Within r2SCAN, MgMnAu4 in P4/mmm, tetragonal is found to have an enthalpy of formation of -0.38 eV/atom. Within r2SCAN, HfNb2Al in P4/mmm, tetragonal is found to have a D(E_F) with spin-orbit interaction of 0.95 per eV per atom and a cohesive energy with SOC of 5.79 eV/atom. Within r2SCAN+rVV10, C28H29NO5 in P1, triclinic is found to have a volume per atom of 8.8 Å3/atom. Ba3GaSb3 in Pnma, orthorhombic was studied in r2SCAN+rVV10, where its E above hull equals 0.0 meV per atom, its E_coh equals 3.71 eV/atom, its crystal density equals 5.25 g/cm³ and its formation energy per atom including spin-orbit coupling equals -1.125 eV/atom. As measured, it has a density of 5.28 g/cm³ (orthorhombic, calculated from X-ray cell). RbK3H4 in I4/mmm, tetragonal was studied in r2SCAN, where its electron eff. mass (ab plane) equals 0.55 m0 and its electron effective mass along [001] equals 0.54 m0. Y2SbTe in R-3m, rhombohedral was studied in r2SCAN+rVV10, where its modulus of rigidity equals 38.6 GPa, its elastic modulus equals 96.8 GPa, its negative ratio of transverse to axial strain equals 0.25, its crystal density equals 6.05 g/cm³, its bulk modulus under hydrostatic loading equals 65.7 GPa and its universal anisotropy index (5G_V/G_R + K_V/K_R − 6) equals 1.6. C11H10N2O4 in P-1, triclinic was studied in r2SCAN+rVV10 shifted to the HSE06 gap, where its real part of the refractive index at 589 nm with the electric field 56° off the a axis equals 1.51, its refractive index for 589 nm light polarised at an angle of 38° to the b-axis equals 1.87 and its refractive index at 589 nm at 36° to the c axis equals 2.04. TiTa5Mn4 in P4/mmm, tetragonal was studied in r2SCAN, where its mean Bader atomic volume of titanium equals 11.3 Å^3, its mean Bader atomic volume of tantalum equals 16.2 Å^3 and its mean Bader atomic volume of manganese equals 13.9 Å^3. Within r2SCAN, ScZrPd2 in P4/mmm, tetragonal is found to have a volume per atom of 18.2 Å3/atom. Ba2GaNbO6 in R-3m was studied in r2SCAN, where its nearest-neighbour bond length d(Ga–O) equals 1.93 Å, its nearest-neighbour bond length d(Nb–O) equals 1.98 Å and its nearest-neighbour bond length d(Ba–O) equals 2.74 Å. Zr2Ni2In in P4/mbm, tetragonal was studied in r2SCAN, where its real permittivity ε′ at 633 nm equals 6.2 and its Im(ε) at 633 nm equals 23. Within r2SCAN, SrMg2Pd2Sn2 in R-3m, rhombohedral is found to have a nearest-neighbour bond length d(Mg–Pd) of 2.73 Å, a nearest-neighbour bond length d(Pd–Sn) of 2.74 Å and a nearest-neighbour bond length d(Sr–Sn) of 3.42 Å.